r²SCAN gives B1 Co1 Mn1 (space group #51) an elastic shear modulus of 158 GPa and an elastic modulus of 388 GPa.

r²SCAN+U gives Cu8Cr4Ge3O16 (space group P2/m) a magnetic moment per atom of 0.00 μ_B/atom.